First-principles data

1. Ta2TlS4 (P-6m2, hexagonal): r2SCAN+rVV10 modulus of elasticity in shear 32 GPa, Young's modulus E 81 GPa
2. GaCo2Y2 (Immm, orthorhombic): r2SCAN meta-GGA maximum atomic magnetic moment μ_max 1.53 μ_B, saturation magnetisation μ_0M_s 0.29 T, abs(P(EF)) 21 %, E(lowest non-FM order) − E(FM) 53 meV per magnetic atom
3. Ga6Zr5Sc5 (Cm, monoclinic): r2SCAN meta-GGA net magnetization 0.0 Bohr magnetons per atom
4. In4CoLa (Cmcm, orthorhombic), (112) face: r2SCAN meta-GGA (remark: on (112), next to Co, In and La) activation barrier Ea for N2(ads) dissociation calculated with the r2SCAN functional 1.97 eV, ΔE‡_diss from N2(g) (r²SCAN) 0.80 eV, energy of the N2 dissociation transition state with the r2SCAN functional 0.784 eV
5. CrFe3Zn2O8 (R-3m, rhombohedral): r2SCAN+U calculated electronic band gap 1.8 eV
6. ScSb3Te6 (R-3m), Fe on Sb's site: the study of a defect (r2SCAN+rVV10, along one configuration coordinate) defect luminescence FWHM at room temperature 0.16 eV
7. Cu15LiP16N32 (I-4, tetragonal): r2SCANh net magnetization 0.0 Bohr magnetons per atom
8. Al4Hf2C5 (R-3m, rhombohedral): r2SCAN meta-GGA modulus of elasticity in shear 143 GPa, Young's modulus E 346 GPa